{"compound": "InGaZnO4 in the amorphous state", "system": "O atom (bonded to 1 In, 2 Ga and 1 Zn; 2.78 Å from the defect) at an O vacancy holding one H (charge -1; as H on metal; the missing O was bonded to 2 In, 1 Ga and 1 Zn; nearest metals Zn at 1.6 Å, Ga at 2.2 Å, In at 2.4 Å, Ga at 3.1 Å and In at 3.3 Å)", "method": "r2SCAN meta-GGA", "remark": "not checked against measurements; a learned potential made the glass; metals trap two of the electrons, and in HSE06 such forms are almost never as stable as charge +1; without the cell's charged background, about 0.2 eV higher per unit of positive charge; with the core hole its sign may differ", "initial-state oxygen 1s core-electron binding energy minus its mean value in the film without defects [eV]": 0.07, "O 1s binding energy shift without final-state effects, relative to the same atom in the absence of the defect [eV]": 0.17}